HSE06 at r2SCAN's lattice gives Y on La's site next to interstitial O in hexagonal La2O3 in P-3m1 (charge -2, at a 4-fold site of O, C1 symmetry) (remark: the structure may be metastable in r2SCAN) a bond length r(O–Y) in the defect centre of 2.200 Å.